First-principles data

the gas-phase dissociative electron attachment e⁻ + PH2(OSiMe3) → PH2 + OSiMe3⁻ by r2SCAN-D4//ωB97X-D3(BJ) (remark: not checked against measurements) => Eth (thermochemical, 0 K) 0.89 eV
polar orthorhombic (Pca21) HfO2 with Ce on 18.8% of the cation sites, stress-free, one quasi-random Hf26Ce6O64 cell by DFT-PBEsol (remark: not checked against measurements) => tr(ε∞)/3 5.67